Computed values

Task: estimate the r2SCAN result for SiGe with a Ga0.7Zr0.3O1.65 overlayer (remark: a learned potential made the glass; this method failed its lab check).
Answer: gate insulator density ρ_ins 5.036 g cm⁻³ and high-frequency dielectric constant of the insulator 3.700

Q: What does r2SCAN give for 4H-SiC with a Ga0.6Ta0.4O1.9 overlayer (remark: a learned potential made the glass)?
A: The gate insulator density ρ_ins is 5.780 g cm⁻³ and the high-frequency dielectric constant of the insulator is 3.450.

Q: What does r2SCAN give for 1L molybdenum ditelluride with an Al2Zr2O7 overlayer (remark: a learned potential made the glass; this method failed its lab check)?
A: The gate insulator density ρ_ins is 4.207 g cm⁻³ and the high-frequency dielectric constant of the insulator is 3.596.

Task: estimate the r2SCAN result for gallium nitride with a La0.6Al0.4O1.09N0.27 overlayer (remark: a learned potential made the glass).
Answer: gate insulator density ρ_ins 5.119 g cm⁻³ and high-frequency dielectric constant of the insulator 4.073

Task: estimate the r2SCAN result for silicon with a scandium tantalate overlayer (remark: a learned potential made the glass; this method failed its lab check).
Answer: gate insulator density ρ_ins 5.611 g cm⁻³ and high-frequency dielectric constant of the insulator 3.879

Q: What does r2SCAN give for 1L tungsten diselenide with a Ti0.6Ca0.4O1.6 overlayer (remark: a learned potential made the glass; this method failed its lab check)?
A: The gate insulator density ρ_ins is 3.216 g cm⁻³ and the high-frequency dielectric constant of the insulator is 3.808.

Q: What does r2SCAN give for gallium nitride with a Ga0.6Ge0.4O1.7 overlayer (remark: a learned potential made the glass)?
A: The gate insulator density ρ_ins is 4.129 g cm⁻³ and the high-frequency dielectric constant of the insulator is 2.876.

Task: estimate the r2SCAN result for Ga2AsSb with an Y0.7Si0.3O1.65 overlayer (remark: a learned potential made the glass; this method failed its lab check).
Answer: gate insulator density ρ_ins 4.330 g cm⁻³ and high-frequency dielectric constant of the insulator 3.310

Q: What does r2SCAN give for 1L tungsten disulfide with a Zr0.7Al0.3O1.85 overlayer (remark: a learned potential made the glass; this method failed its lab check)?
A: The gate insulator density ρ_ins is 4.710 g cm⁻³ and the high-frequency dielectric constant of the insulator is 4.056.

Task: estimate the r2SCAN result for amorphous Zr0.8Mg0.2O1.8 on monolayer MoS2 (remark: a learned potential made the glass; this method failed its lab check).
Answer: gate insulator density ρ_ins 4.892 g cm⁻³ and high-frequency dielectric constant of the insulator 4.173

Task: estimate the r2SCAN result for gallium nitride with a Hf0.9Nd0.1O1.95 overlayer (remark: a learned potential made the glass).
Answer: gate insulator density ρ_ins 8.697 g cm⁻³ and high-frequency dielectric constant of the insulator 4.081

Q: What does r2SCAN give for 4H-SiC with a GaLuO3 overlayer (remark: a learned potential made the glass)?
A: The gate insulator density ρ_ins is 7.320 g cm⁻³ and the high-frequency dielectric constant of the insulator is 3.510.

Task: estimate the r2SCAN result for germanium with a Ga0.8Hf0.2O1.6 overlayer (remark: a learned potential made the glass; this method failed its lab check).
Answer: gate insulator density ρ_ins 5.862 g cm⁻³ and high-frequency dielectric constant of the insulator 3.481

Q: What does r2SCAN give for gallium nitride with a Sc0.6La0.4O1.5 overlayer (remark: a learned potential made the glass)?
A: The gate insulator density ρ_ins is 4.844 g cm⁻³ and the high-frequency dielectric constant of the insulator is 4.187.

Task: estimate the r2SCAN result for amorphous Zr0.8Ba0.2O1.8 on GaN (remark: a learned potential made the glass).
Answer: gate insulator density ρ_ins 5.037 g cm⁻³ and high-frequency dielectric constant of the insulator 3.945

Q: What does r2SCAN give for gallium nitride with a Zr0.7Si0.3O1.45N0.36 overlayer (remark: a learned potential made the glass)?
A: The gate insulator density ρ_ins is 4.481 g cm⁻³ and the high-frequency dielectric constant of the insulator is 4.314.